DFT results

When half-Heusler ScNiSb is calculated with r2SCAN meta-GGA, the E_form is -1.00 eV per atom.
We ran DFT (PBEsol) on Zr4S7Se (R3m) (remark: doubtful: it includes the strain energy of another functional's geometry) and found that its E_form is -1.63 eV per atom.
We ran MACE-MPA-0 (machine-learned potential) on Ge2 Sn1 Te3 (C2/m) and found that its E_form is -0.16 eV per atom.
When Mg2 Pb1 (Fm-3m) is measured, the formation enthalpy is -52.7 kJ/mol (fluorite, 298 K). When Mg2 Pb1 (Fm-3m) is calculated with DFT-LDA, the E_form is -0.13 eV per atom.
When In1 N3 Sc2 (Immm) is calculated with SevenNet-0+D3(BJ) (machine-learned potential), the E_form is -1.39 eV per atom.
When Pt2CdSe3 (P-3m1) is calculated with DFT (PBE) (remark: doubtful: it includes the strain energy of another functional's geometry), the E_form is -0.28 eV per atom.
We ran DFT (PBEsol) on Ge1 Si1 W1 (Cm) and found that its E_form is -0.22 eV per atom.
When Al10 Ta1 Ti2 W3 (P4mm) is calculated with DFT (PBE) (remark: doubtful: it includes the strain energy of another functional's geometry), the E_form is -0.17 eV per atom.
We ran DFT (PBE) on ZrNbRe2 (C2/m) (remark: doubtful: it includes the strain energy of another functional's geometry) and found that its E_form is -0.07 eV per atom.
We ran DFT (PBEsol) on Cu2Co5Ni (P4/mmm) and found that its E_form is 0.10 eV per atom.
We ran optB86b-vdW on ordered In1.5Al0.5O3 (R3) (remark: doubtful: it includes the strain energy of another functional's geometry) and found that its E_form is -2.10 eV per atom.
Experimentally, SiC (P63mc) has a formation enthalpy of -66.6 kJ/mol, or -0.345 eV/atom (4H). When 4H-SiC (P63mc starting geometry) is calculated with optB86b-vdW (remark: doubtful: it includes the strain energy of another functional's geometry), the E_form is -0.29 eV per atom.
When TiWO5 (I4mm) is calculated with DFT (PBE), the E_form is -2.42 eV per atom.
When Al2 Bi3 In1 (P3m1) is calculated with PET-MAD-S 1.6 (machine-learned potential), the E_form is -0.02 eV per atom.
We ran optB88-vdW on Pt4S3Se5 (P3m1) (P3m1 order with 12% unlike pairs) (remark: doubtful: it includes the strain energy of another functional's geometry) and found that its E_form is -0.40 eV per atom.
When Cd4 Se4 Sn1 Te1 (R3m) is calculated with DFT-LDA (remark: doubtful: it includes the strain energy of another functional's geometry), the E_form is -0.38 eV per atom.